Q: What does rev-vdW-DF2 give for Hf3TiS8 (R-3m)?
A: The shear modulus (Hill average) is 19.51 GPa, the Young's modulus (Hill average) is 49.98 GPa, the elastic constant C11 is 141.2 GPa, the elastic constant C12 is 27.95 GPa and the elastic constant C13 is 10.17 GPa.

Task: estimate the MACE-MPA-0 (machine-learned potential) result for Sc2ZrTiCo4 (P4/mmm).
Answer: shear modulus (Hill average) 51.14 GPa, Young's modulus (Hill average) 136.5 GPa, elastic constant C11 200.2 GPa, elastic constant C12 109.7 GPa, elastic constant C13 99.48 GPa and elastic constant C33 216.1 GPa

Q: What does DFT-r2SCAN give for Rb3SiTe3 (C2/m) (in the K3SiTe3 lattice)?
A: The shear modulus (Hill average) is 10.66 GPa, the Young's modulus (Hill average) is 27.66 GPa, the Poisson's ratio (Hill average) is 0.298, the longitudinal speed of sound in a polycrystal is 2.973 km/s and the transverse speed of sound in a polycrystal is 1.595 km/s.

Task: estimate the MACE-MPA-0 (machine-learned potential) result for Cu2InGaO4 (P-6m2).
Answer: shear modulus (Hill average) 44.06 GPa, Young's modulus (Hill average) 118.6 GPa, elastic constant C11 175.2 GPa, elastic constant C12 83.52 GPa, elastic constant C13 87.82 GPa and elastic constant C33 336.7 GPa

Task: estimate the SevenNet-l3i5 (machine-learned potential) result for Pt5Cu7 (Cmmm) (on the lattice of Ni5Cu7).
Answer: shear modulus (Hill average) 71.89 GPa, Young's modulus (Hill average) 203.6 GPa, Poisson's ratio (Hill average) 0.416, longitudinal speed of sound in a polycrystal 5.346 km/s, transverse speed of sound in a polycrystal 2.027 km/s and elastic Debye temperature 305.7 K

Task: estimate the MACE-MPA-0 (machine-learned potential) result for Sc2Te2Se (Immm).
Answer: shear modulus (Hill average) 25.47 GPa, Young's modulus (Hill average) 60.87 GPa, Poisson's ratio (Hill average) 0.195, longitudinal speed of sound in a polycrystal 3.674 km/s, transverse speed of sound in a polycrystal 2.261 km/s and elastic Debye temperature 243.8 K

Q: What does DFT-r2SCAN give for AuGaClBr3 (P1)?
A: The shear modulus (Hill average) is 2.42 GPa, the Young's modulus (Hill average) is 6.22 GPa, the Poisson's ratio (Hill average) is 0.283, the longitudinal speed of sound in a polycrystal is 1.348 km/s and the transverse speed of sound in a polycrystal is 0.742 km/s.

Task: estimate the PET-OMat-S (machine-learned potential) result for Nb3MoAl2C2 (P3m1).
Answer: shear modulus (Hill average) 100.9 GPa, Young's modulus (Hill average) 251.9 GPa, elastic constant C11 286.7 GPa, elastic constant C12 79.63 GPa, elastic constant C13 124.2 GPa and elastic constant C33 271.3 GPa

Q: What does DFT-PBEsol give for Rb2CaMgSb2 (P-4m2) (on the lattice of Rb2CaMgBi2)?
A: The shear modulus (Hill average) is 10.92 GPa, the Young's modulus (Hill average) is 26.70 GPa, the elastic constant C11 is 38.45 GPa, the elastic constant C12 is 5.96 GPa and the elastic constant C13 is 9.04 GPa.

Q: What does SevenNet-0 (machine-learned potential) give for Mo2TiN (P63/mmc)?
A: The shear modulus (Hill average) is 40.93 GPa, the Young's modulus (Hill average) is 116.2 GPa, the elastic constant C11 is 314.0 GPa, the elastic constant C12 is 227.8 GPa, the elastic constant C13 is 185.3 GPa and the elastic constant C33 is 332.3 GPa.

Experimentally, Ca2SiO4 (phase not stated) has a Young's modulus of 140 GPa.
Q: What does DFT-r2SCAN give for K2NiF4-type Ca2SiO4 (I4/mmm)?
A: The shear modulus (Hill average) is 112.0 GPa, the Young's modulus (Hill average) is 276.1 GPa, the elastic constant C11 is 290.9 GPa, the elastic constant C12 is 98.84 GPa and the elastic constant C13 is 113.5 GPa.

Task: estimate the SevenNet-l3i5 (machine-learned potential) result for TlAu2Sb (P4/mmm).
Answer: shear modulus (Hill average) 8.52 GPa, Young's modulus (Hill average) 24.38 GPa, elastic constant C11 69.62 GPa, elastic constant C12 57.97 GPa, elastic constant C13 47.01 GPa and elastic constant C33 84.71 GPa

Q: What does MACE-MPA-0 (machine-learned potential) give for ordered Ga0.5Al0.5Bi (Ama2)?
A: The shear modulus (Hill average) is 18.13 GPa, the Young's modulus (Hill average) is 48.09 GPa, the highest zone-centre vibration of the computed cell is 250.3 cm⁻¹, the energy relative to the I-42d order is 0.103 meV/atom, the Poisson's ratio (Hill average) is 0.326 and the longitudinal speed of sound in a polycrystal is 3.285 km/s.

Q: What does PET-OMAD-S (machine-learned potential) give for Bi3Sb2Se (Immm)?
A: The shear modulus (Hill average) is 18.65 GPa, the Young's modulus (Hill average) is 50.41 GPa, the Poisson's ratio (Hill average) is 0.351, the longitudinal speed of sound in a polycrystal is 3.047 km/s, the transverse speed of sound in a polycrystal is 1.458 km/s and the elastic Debye temperature is 157.2 K.

In experiments on SnSe (α, Pnma), the shear modulus is 16 GPa and the Young's modulus is 39 GPa.
Q: What does r2SCAN+rVV10 give for SnSe (P63mc)?
A: The shear modulus (Hill average) is 16.86 GPa, the Young's modulus (Hill average) is 42.37 GPa, the elastic constant C11 is 78.55 GPa, the elastic constant C12 is 31.40 GPa and the elastic constant C13 is 13.47 GPa.

Task: estimate the MACE-MPA-0 (machine-learned potential) result for CoAu2CuIn (P3m1).
Answer: shear modulus (Hill average) 20.20 GPa, Young's modulus (Hill average) 56.64 GPa, elastic constant C11 131.2 GPa, elastic constant C12 92.15 GPa, elastic constant C13 65.42 GPa and elastic constant C33 154.4 GPa

Q: What does PET-OMAD-S (machine-learned potential) give for InGaAl2BP5 (Cm)?
A: The shear modulus (Hill average) is 46.99 GPa, the Young's modulus (Hill average) is 119.2 GPa, the Poisson's ratio (Hill average) is 0.268, the Vickers hardness (empirical estimate) is 7.096 GPa, the longitudinal speed of sound in a polycrystal is 6.503 km/s and the transverse speed of sound in a polycrystal is 3.660 km/s.

Q: What does MACE-MPA-0 (machine-learned potential) give for CdSiSbAs (I212121)?
A: The shear modulus (Hill average) is 17.47 GPa, the Young's modulus (Hill average) is 46.81 GPa, the Poisson's ratio (Hill average) is 0.340, the longitudinal speed of sound in a polycrystal is 3.787 km/s, the transverse speed of sound in a polycrystal is 1.865 km/s and the elastic Debye temperature is 205.6 K.

Q: What does SevenNet-l3i5 (machine-learned potential) give for Cd4ZnSe3STe (C2) (C2 ordered phase, 50% dissimilar pairs)?
A: The shear modulus (Hill average) is 14.87 GPa, the Young's modulus (Hill average) is 40.25 GPa, the highest zone-centre vibration of the computed cell is 253.3 cm⁻¹, the energy relative to the Imm2 order with 40% unlike pairs is -0.238 meV/atom, the Poisson's ratio (Hill average) is 0.353 and the longitudinal speed of sound in a polycrystal is 3.541 km/s.

Q: What does PET-OMat-S (machine-learned potential) give for Ti3Zn5 (Pmmm)?
A: The shear modulus (Hill average) is 42.67 GPa, the Young's modulus (Hill average) is 112.4 GPa, the Poisson's ratio (Hill average) is 0.317, the longitudinal speed of sound in a polycrystal is 4.998 km/s, the transverse speed of sound in a polycrystal is 2.588 km/s and the elastic Debye temperature is 347.2 K.

Task: estimate the PET-MAD-S 1.6 (machine-learned potential) result for AgAu2AsTe4 (I-42m).
Answer: shear modulus (Hill average) 8.55 GPa, Young's modulus (Hill average) 24.22 GPa, elastic constant C11 57.35 GPa, elastic constant C12 46.72 GPa, elastic constant C13 44.42 GPa and elastic constant C33 53.17 GPa

Task: estimate the PET-OMat-S (machine-learned potential) result for HgScAu (P-62m).
Answer: shear modulus (Hill average) 32.43 GPa, Young's modulus (Hill average) 87.19 GPa, elastic constant C11 151.0 GPa, elastic constant C12 92.75 GPa, elastic constant C13 71.45 GPa and elastic constant C33 99.60 GPa

Task: estimate the PET-OMat-S (machine-learned potential) result for Nb3MnSi2Sn2 (P-6m2).
Answer: shear modulus (Hill average) 66.03 GPa, Young's modulus (Hill average) 166.3 GPa, elastic constant C11 173.2 GPa, elastic constant C12 86.12 GPa, elastic constant C13 86.25 GPa and elastic constant C33 171.7 GPa

Task: estimate the EAM (force field) result for Ti5Pt3 (P-4m2).
Answer: shear modulus (Hill average) 33.16 GPa, Young's modulus (Hill average) 92.77 GPa, elastic constant C11 258.6 GPa, elastic constant C12 90.71 GPa, elastic constant C13 101.5 GPa and elastic constant C33 273.4 GPa

Task: estimate the EAM (force field) result for Pt2PdNi3 (P2/m).
Answer: shear modulus (Hill average) 56.54 GPa, Young's modulus (Hill average) 155.3 GPa, Poisson's ratio (Hill average) 0.373, longitudinal speed of sound in a polycrystal 4.369 km/s, transverse speed of sound in a polycrystal 1.964 km/s and elastic Debye temperature 282.7 K

Q: What does MACE-MPA-0 (machine-learned potential) give for AuAlGeSe4 (I-4)?
A: The shear modulus (Hill average) is 15.33 GPa, the Young's modulus (Hill average) is 40.01 GPa, the elastic constant C11 is 47.46 GPa, the elastic constant C12 is 24.17 GPa, the elastic constant C13 is 29.28 GPa and the elastic constant C33 is 48.05 GPa.

Task: estimate the DFT-r2SCAN result for Rb2AuCuSe2 (C2/m).
Answer: shear modulus (Hill average) 7.34 GPa, Young's modulus (Hill average) 19.27 GPa, Poisson's ratio (Hill average) 0.314, longitudinal speed of sound in a polycrystal 2.386 km/s and transverse speed of sound in a polycrystal 1.243 km/s

Task: estimate the DFT-PBEsol result for Sr6CSeCl6 (P4/mmm) (in the Sr6CTeCl6 lattice).
Answer: shear modulus (Hill average) 19.33 GPa, Young's modulus (Hill average) 47.54 GPa, elastic constant C11 67.83 GPa, elastic constant C12 8.15 GPa, elastic constant C13 9.53 GPa and elastic constant C33 73.96 GPa

Task: estimate the PET-OMAD-S (machine-learned potential) result for chalcopyrite MgSnSb2.
Answer: shear modulus (Hill average) 19.23 GPa, Young's modulus (Hill average) 50.15 GPa, elastic constant C11 61.61 GPa, elastic constant C12 35.09 GPa, elastic constant C13 33.58 GPa and elastic constant C33 56.93 GPa

Q: What does PET-OMat-S (machine-learned potential) give for Nb3CrAl2C2 (P3m1)?
A: The shear modulus (Hill average) is 104.3 GPa, the Young's modulus (Hill average) is 257.0 GPa, the elastic constant C11 is 289.1 GPa, the elastic constant C12 is 82.51 GPa, the elastic constant C13 is 109.7 GPa and the elastic constant C33 is 254.6 GPa.

Task: estimate the MACE-MPA-0 (machine-learned potential) result for BaCuGe2 (R-3m).
Answer: shear modulus (Hill average) 19.86 GPa, Young's modulus (Hill average) 52.57 GPa, elastic constant C11 84.29 GPa, elastic constant C12 36.17 GPa, elastic constant C13 31.39 GPa and elastic constant C33 81.28 GPa

Task: estimate the SevenNet-0 (machine-learned potential) result for Y2TaP3O (Immm).
Answer: shear modulus (Hill average) 36.08 GPa, Young's modulus (Hill average) 97.33 GPa, Poisson's ratio (Hill average) 0.349, longitudinal speed of sound in a polycrystal 5.325 km/s, transverse speed of sound in a polycrystal 2.567 km/s and elastic Debye temperature 315.1 K